Calculated properties

YSi$_{3}$ in No. 139 was studied in r2SCAN, where its ω$_{p}$ equals 4.14 eV, its RMS Fermi velocity equals 5.70 ×10⁵ m/s, its ρ$_{0λ}$ product equals 18.0 ×10⁻¹⁶ Ω m², its ħω_p,min equals 3.63 eV, its largest principal value of ω$_{p}$ equals 4.37 eV and its ρλ along the most favorable axis equals 16.4 ×10⁻¹⁶ Ω m². Ir$_{5}$RuSc$_{6}$ in No. 65 was studied in r2SCAN (remark: metallic, and in good metals electrons carry most of the heat), where its bulk-to-shear modulus ratio equals 2.01, its longitudinal elastic wave velocity (v$_{l}$) equals 5.13 km s⁻¹, its speed of sound (transverse waves) equals 2.80 km s⁻¹, its average speed of sound equals 3.13 km s⁻¹, its T$_{Debye}$ equals 366 K and its lower limit of lattice thermal conductivity equals 0.92 W/mK. Bi5O7(NO3) in P21/c was studied in r2SCAN, where its shortest N–O bond length equals 1.24 Å and its shortest Bi–O bond length equals 2.06 Å. tribarium tungstate in No. 14 was studied in r2SCAN, where its C46 equals 11.5 GPa. Within r2SCAN+rVV10, C4H3NO3 in P21/c is found to have a m$_{h}$* (4° from a) of 2.0 m_e, a m$_{h}$ at 4° to the (001) plane normal of 4.7 m_e and a hole effective mass along b of 8.3 m_e. Within r2SCAN, the 99Ru Mössbauer resonance in Ru$_{2}$MnHf$_{3}$ in No. 123 is found to have a δ(Ru) relative to metallic Ru of -0.07 mm/s and a Ru quadrupole coupling constant of 0.03 mm/s. Np$_{2}$Tl$_{3}$NaTe$_{6}$ in No. 12 was studied in r2SCAN+rVV10, where its m$_{h}$ at 4° to the (001) plane normal equals 0.60 m_e, its hole effective mass along b equals 1.7 m_e and its m$_{h}$* (4° from a) equals 2.0 m_e. AlY$_{2}$Ge$_{2}$ in No. 71 was studied in r2SCAN, where its C44 equals 49.0 GPa, its C55 equals 77.2 GPa and its C66 equals 55.6 GPa. Within r2SCAN+rVV10, Cs4Pa3US12 in Im-3m is found to have a mean atoms-in-molecules (AIM) charge on Cs of 0.82 e, a mean atoms-in-molecules (AIM) charge on Pa of 2.35 e, a mean atoms-in-molecules (AIM) charge on U of 2.19 e and a mean atoms-in-molecules (AIM) charge on S of -1.04 e. GaInCa$_{2}$S$_{5}$ in No. 36 was studied in r2SCAN, where its energy above the convex hull equals 37 meV atom⁻¹, its atomization energy per atom equals 4.20 eV per atom and its mass per unit volume equals 3.63 g cm⁻³. Pd2PtZn2 in Cmmm was studied in r2SCAN, where its volume-normalised absorption cross-section of a small spherical particle in water over 400–700 nm equals 21 μm²/μm³ and its volume-normalised absorption cross-section of a small spherical particle in water over 700–1350 nm equals 5.9 μm²/μm³. Within r2SCAN+rVV10, UIn$_{3}$Sc$_{3}$Te$_{8}$ in No. 166 is found to have a mean atoms-in-molecules (AIM) charge on Sc of 1.66 e, a mean atoms-in-molecules (AIM) charge on In of 0.59 e, a mean atoms-in-molecules (AIM) charge on U of 1.73 e and a mean atoms-in-molecules (AIM) charge on Te of -1.06 e. Within r2SCAN, Sr2GaSbO6 in I4/m is found to have a m$_{h}$* (ab plane) of 2.6 m_e and a hole effective mass along [001] of 1.1 m_e. Within r2SCAN, Zn$_{5}$PdSr$_{6}$ in No. 65 is found to have an ω$_{p}$ of 3.97 eV, an RMS Fermi velocity of 4.83 ×10⁵ m/s, a ρ$_{0λ}$ product of 16.8 ×10⁻¹⁶ Ω m², a ħω_p,min of 3.65 eV, a largest principal value of ω$_{p}$ of 4.25 eV and a ρλ along the most favorable axis of 14.4 ×10⁻¹⁶ Ω m². C22H14O3 in Cc was studied in r2SCAN+rVV10, where its mean Bader atomic volume of carbon equals 10.7 Å³, its mean Bader atomic volume of hydrogen equals 6.4 Å³ and its mean Bader atomic volume of oxygen equals 14.9 Å³. Within r2SCAN+rVV10, Ba2PdAg3Sb4 in P-4m2 is found to have an ω$_{p}$ of 4.14 eV, an RMS Fermi velocity of 6.32 ×10⁵ m/s, a ρ$_{0λ}$ product of 19.8 ×10⁻¹⁶ Ω m², a ħω_p,min of 2.55 eV, a largest principal value of ω$_{p}$ of 4.74 eV and a ρλ along the most favorable axis of 15.5 ×10⁻¹⁶ Ω m².